Computed values

Task: estimate the DFT-r2SCAN result for H-doped ZnO (P63mc, 2.78% of O sites substituted, 1.2×10²¹ cm⁻³) (regular array of uncharged dopant atoms, r2SCAN-optimized cell of the undoped host, site point group 3m, spin-orbit effects omitted) (remark: not checked against measurements; another form is close in energy, and other methods may prefer it).
Answer: Fermi level above the conduction band edge (undoped host with as many electrons in jellium) 1.222 eV

Task: estimate the transition-state theory on optB88-vdW//r²SCAN+rVV10 (no better than guessing on published processes) result for the initial uptake of bis(cyclopentadienyl)dimethylhafnium with no inhibitor on clean Cu(111) vs. amorphous HfO2 with 6.7 OH/nm² (under 10 Pa of precursor) (remark: r2SCAN+rVV10 missed its lab check on sticking probabilities; first steps on ideal surfaces, not a film's selectivity; one patch of a glass that a learned potential made; the limits are for a further step that takes 1 s or no time; this approach missed its lab check on selectivity; uptake on Cu(111) may be too high).
Answer: lower limit of log10 of the uptake rate on Cu(111) over that on HfO2 (150 °C) -11.8, lower limit of log10 of the uptake rate on Cu(111) over that on HfO2 (250 °C) -8.4, lower limit of log10 of the uptake rate on Cu(111) over that on HfO2 (350 °C) -7.0, upper limit of log10 of the uptake rate on Cu(111) over that on HfO2 (150 °C) -4.6, upper limit of log10 of the uptake rate on Cu(111) over that on HfO2 (250 °C) -3.6 and upper limit of log10 of the uptake rate on Cu(111) over that on HfO2 (350 °C) -2.9

Q: What does RPBE//rev-vdW-DF2 give for the elementary step CHC(O)CF(O)O* + * → CHCO* + OCFO* on Cu(111)?
A: The activation barrier from the adsorbed reactant is 0.57 eV.

Task: estimate the r²SCAN+rVV10 result for one Kr atom in hydrogenated amorphous silicon carbonitride (SiCN:H) with 21% H (modelled as Si46N32C26H28) (at one cell's lowest site, centred 2.22 Å from the nearest atom of the undisturbed glass, closest contact Kr to H 2.28 Å) (remark: not checked against measurements; the glass is a bond-switching model).
Answer: solution energy (from the free gas, negative if bound) 0.35 eV and zero-point correction to the solution energy 0.02 eV